SOGGA run on (110)-oriented monoclinic SrSbS₂I surface (space group P2₁/m, no. 11), t_film = 16.8 Å finished: conduction band minimum below the vacuum level = 3.96 eV
PET-OMat-S (machine-learned potential) run on orthorhombic W₂Mo (space group Cmcm, no. 63) finished: cell volume per atom = 16.0 Å³ per atom
PBEsol+DMFT run on orthorhombic Ba₂Ti₂Fe₂As₄O (space group Fmmm, no. 69), S atom occupying an As lattice site (next to 4 Ti), 1 of 12 replaced finished: largest long-lived d-shell local moment in the paramagnetic state = 0.447 μB, largest instantaneous d-shell magnetic moment = 1.841 μB
GGA-PBEsol run on tetragonal MoFeIr₆ (space group P4/mmm, no. 123), neutral Fe vacancy defect, 32-atom cell, chemical potentials of the pure elements (remark: not the ground state) finished: formation enthalpy = 1.92 eV
vdW-DF3-opt1 run on YGe3 (space group Cmcm), (100) surface, 10.0 Å film finished: work function φ = 4.32 eV
r2SCAN-L run on trigonal Cd₅HgSeTe₅ (space group P3m1, no. 156), neutral native Te interstitial, 36-atom cell, chemical potentials of the pure elements (remark: doubtful: it includes the strain energy of another functional's geometry) finished: formation enthalpy = 1.24 eV
r²SCAN run on CsCl-type CoAl, Pb atom occupying an Al lattice site, 1 of 16 replaced finished: ΔE_sub = 4.12 eV
r²SCAN run on orthorhombic Ta₅Ti₃C₈ (space group C222, no. 21), neutral Ti vacancy defect (site 2 of 2), 32-atom supercell finished: mean outward NN displacement Δr around the defect = 0.061 angstrom, maximum host-atom displacement Δr_max = 0.075 angstrom
SG4 run on β-W finished: average DOS within approximately ±0.4 eV of the Fermi level = 0.396 states/eV per atom
GGA-PBEsol run on orthorhombic Mo₂C (space group Pnnm, no. 58) (remark: doubtful: the average over energy may be far from the value at the Fermi level itself, and can even change the other way) finished: average DOS within approximately ±0.4 eV of the Fermi level = 0.579 states/eV per atom
vdW-DF-C09 run on monoclinic MnRu₃Ir₂ (space group P2/m, no. 10) (remark: doubtful: it includes the strain energy of another functional's geometry) finished: E_mix (ref. MnIr₅ and MnRu₅, both P2/m) = -42.01 meV atom⁻¹
r²SCAN run on Hf3Cu (space group P4/mmm), (110) surface, 11.0 Å film finished: average DOS within approximately ±0.2 eV of the Fermi level = 1.142 states/eV per atom